First-principles data

* amorphous In-Ga-Zn oxide (In:Ga:Zn = 2:1:3), In atom (bonded to 5 O at 2.07 to 2.24 Å), defect-free, quenched sample 4: HSE06 on r2SCAN geometries (remark: such values missed their lab check, which had only other elements; a learned potential made the glass) quadrupole coupling C_Q of ¹¹⁵In 255 MHz
* amorphous 4:1:1 indium-gallium-zinc oxide, In atom (bonded to 5 O; to 6 O without the defect; 2.30 Å from the defect) at an O vacancy (charge +2; the missing O was bonded to 2 In and 1 Zn; nearest metals In at 2.3 Å, Zn at 2.4 Å, In at 2.6 Å, Zn at 2.9 Å and In at 3.1 Å): LAK on r2SCAN geometries (remark: such values missed their lab check, which had only other elements; a learned potential made the glass; the sign means little, as η is near 1) quadrupole coupling C_Q of ¹¹⁵In 379 MHz
* amorphous 3:1:1 indium-gallium-zinc oxide, In atom (with a share of the trapped electrons; neighbours O at 2.12, 2.19, 2.21, 2.27 and 2.34 Å; nearest metal In at 2.93 Å; 2.08 Å from the defect) at an O vacancy (charge 0; the missing O was bonded to 3 In and 1 Zn; nearest metals In at 2.0 Å, In at 2.1 Å, Zn at 2.5 Å, In at 2.7 Å and Zn at 2.9 Å): DFT-r2SCAN (remark: such values missed their lab check, which had only other elements; a learned potential made the glass; it may ionize in a larger cell) quadrupole coupling C_Q of ¹¹⁵In -139 MHz, field-gradient asymmetry η 0.13
* amorphous In-Ga oxide (In:Ga = 1:5), In atom (bonded to 6 O; to 5 O without the defect; 2.78 Å from the defect) at interstitial H (charge +1; as a hydroxyl; nearest metals Ga at 2.5 Å, Ga at 2.6 Å, In at 2.8 Å, Ga at 2.8 Å and Ga at 2.8 Å): DFT-r2SCAN (remark: such values missed their lab check, which had only other elements; a learned potential made the glass; includes a lasting rearrangement of the glass) quadrupole coupling C_Q of ¹¹⁵In -104 MHz, field-gradient asymmetry η 0.56
* amorphous In-Ga-Zn oxide (In:Ga:Zn = 10:1:1), In atom (bonded to 4 O; to 5 O without the defect; 2.46 Å from the defect) at an O vacancy (charge 0; the missing O was bonded to 2 In, 1 Ga and 1 Zn; nearest metals In at 1.4 Å, Ga at 1.7 Å, In at 2.5 Å, Zn at 2.6 Å and In at 3.5 Å): HSE06 on r2SCAN geometries (remark: such values missed their lab check, which had only other elements; a learned potential made the glass) quadrupole coupling C_Q of ¹¹⁵In -208 MHz
* amorphous In-Ga-O with In:Ga = 1:1, In atom (bonded to 6 O; 3.50 Å from the defect) at interstitial H (charge -1; as H on metal; nearest metals Ga at 1.7 Å, In at 1.9 Å, Ga at 2.9 Å, Ga at 3.0 Å and In at 3.5 Å): DFT-r2SCAN (remark: such values missed their lab check, which had only other elements; a learned potential made the glass; usually not the lowest form at this charge) quadrupole coupling C_Q of ¹¹⁵In -280 MHz, field-gradient asymmetry η 0.68
* amorphous 2:3:1 indium-gallium-zinc oxide, In atom (bonded to 6 O at 2.09 to 2.30 Å), quenched, defect-free, sample ID 5: HSE06 on r2SCAN geometries (remark: such values missed their lab check, which had only other elements; a learned potential made the glass; the sign means little, as η is near 1) quadrupole coupling C_Q of ¹¹⁵In -113 MHz
* amorphous 3:2:1 indium-gallium-zinc oxide, In atom (bonded to 5 O at 2.05 to 2.26 Å), quenched, defect-free, sample ID 8: HSE06 on r2SCAN geometries (remark: such values missed their lab check, which had only other elements; a learned potential made the glass) quadrupole coupling C_Q of ¹¹⁵In -146 MHz
* amorphous In-Ga-O with In:Ga = 1:2, In atom (bonded to 6 O; 3.23 Å from the defect) at an O vacancy holding one H (charge -1; as H on metal; the missing O was bonded to 2 Ga; nearest metals Ga at 1.4 Å, Ga at 1.7 Å, Ga at 2.6 Å, In at 2.9 Å and In at 3.5 Å): LAK on r2SCAN geometries (remark: such values missed their lab check, which had only other elements; a learned potential made the glass; metals trap two of the electrons, and in HSE06 such forms are almost never as stable as charge +1) quadrupole coupling C_Q of ¹¹⁵In 239 MHz
* amorphous In2O3, In atom (bonded to 6 O at 2.06 to 2.47 Å), defect-free, quenched sample 5: HSE06 on r2SCAN geometries (remark: such values missed their lab check, which had only other elements; a learned potential made the glass) quadrupole coupling C_Q of ¹¹⁵In 283 MHz
* amorphous 2:1:2 indium-gallium-zinc oxide, In atom (with a share of the trapped electrons; neighbours O at 2.18 and 2.19 Å; nearest metal Zn at 3.06 Å; 3.56 Å from the defect) at interstitial H (charge -1; as a hydroxyl; nearest metals Zn at 2.4 Å, In at 2.5 Å, Zn at 2.6 Å, Zn at 3.0 Å and In at 3.0 Å): LAK on r2SCAN geometries (remark: such values missed their lab check, which had only other elements; a learned potential made the glass; it may ionize in a larger cell; metals trap two of the electrons, and in HSE06 such forms are almost never as stable as charge +1; includes a lasting rearrangement of the glass) quadrupole coupling C_Q of ¹¹⁵In 350 MHz, field-gradient asymmetry η 0.50
* amorphous In-Zn-O with In:Zn = 2:1, In atom (bonded to 5 O at 2.06 to 2.22 Å), quenched, defect-free, sample ID 8: HSE06 on r2SCAN geometries (remark: such values missed their lab check, which had only other elements; a learned potential made the glass) quadrupole coupling C_Q of ¹¹⁵In 237 MHz
* amorphous In-Ga oxide (In:Ga = 3:1), In atom (bonded to 5 O; 3.47 Å from the defect) at an O vacancy (charge 0; the missing O was bonded to 4 In; nearest metals In at 1.7 Å, In at 2.3 Å, In at 2.6 Å, In at 2.7 Å and Ga at 2.9 Å): HSE06 on r2SCAN geometries (remark: such values missed their lab check, which had only other elements; a learned potential made the glass; it may ionize in a larger cell) quadrupole coupling C_Q of ¹¹⁵In -166 MHz
* InGaZnO4 quenched into the amorphous state at 3 K ps⁻¹, In atom (bonded to 6 O; to 5 O without the defect; 3.89 Å from the defect) at an O vacancy with one H 2.2 Å away (charge -1; as H on metal; the missing O was bonded to 1 In, 1 Ga and 2 Zn; the metals nearest to the vacant site are Ga at 1.7 Å, Zn at 1.8 Å, Zn at 2.3 Å, In at 2.4 Å and Zn at 2.9 Å): DFT-r2SCAN (remark: such values missed their lab check, which had only other elements; a learned potential made the glass; metals trap two of the electrons, and in HSE06 such forms are almost never as stable as charge +1) quadrupole coupling C_Q of ¹¹⁵In 320 MHz, field-gradient asymmetry η 0.39
* amorphous In-Zn-O with In:Zn = 1:1, In atom (bonded to 6 O; to 7 O without the defect; 2.45 Å from the defect) at an O vacancy (charge +2; the missing O was bonded to 2 In and 2 Zn; nearest metals Zn at 2.4 Å, In at 2.5 Å, Zn at 2.7 Å, In at 2.8 Å and Zn at 2.9 Å): LAK on r2SCAN geometries (remark: such values missed their lab check, which had only other elements; a learned potential made the glass) quadrupole coupling C_Q of ¹¹⁵In -166 MHz
* amorphous In-Ga-O with In:Ga = 2:1, In atom (bonded to 5 O; 3.84 Å from the defect) at interstitial H (charge +1; as a hydroxyl; nearest metals In at 2.3 Å, Ga at 2.4 Å, Ga at 2.7 Å, In at 3.0 Å and In at 3.2 Å): DFT-r2SCAN (remark: such values missed their lab check, which had only other elements; a learned potential made the glass) quadrupole coupling C_Q of ¹¹⁵In 267 MHz, field-gradient asymmetry η 0.37
* amorphous In-Zn-O with In:Zn = 5:1, In atom (bonded to 6 O at 2.09 to 2.38 Å), quenched, defect-free, sample ID 6: DFT-r2SCAN (remark: such values missed their lab check, which had only other elements; a learned potential made the glass) quadrupole coupling C_Q of ¹¹⁵In 291 MHz, field-gradient asymmetry η 0.69
* amorphous In-Zn-O with In:Zn = 1:2, In atom (with a share of the trapped electrons; neighbours O at 2.07, 2.08 and 2.32 Å; nearest metal In at 2.79 Å; 3.04 Å from the defect) at interstitial H (charge -1; as a hydroxyl; nearest metals Zn at 2.3 Å, Zn at 2.4 Å, In at 2.8 Å, Zn at 3.0 Å and In at 3.0 Å): HSE06 on r2SCAN geometries (remark: such values missed their lab check, which had only other elements; a learned potential made the glass; it may ionize in a larger cell; metals trap two of the electrons, and in HSE06 such forms are almost never as stable as charge +1) quadrupole coupling C_Q of ¹¹⁵In 388 MHz, field-gradient asymmetry η 0.37
* amorphous In-Ga-Zn oxide (In:Ga:Zn = 5:1:3), In atom (bonded to 5 O at 2.07 to 2.29 Å) (the lower in coupling of 2 such), defect-free, quenched sample 6: DFT-r2SCAN (remark: such values missed their lab check, which had only other elements; a learned potential made the glass) quadrupole coupling C_Q of ¹¹⁵In -201 MHz, field-gradient asymmetry η 0.84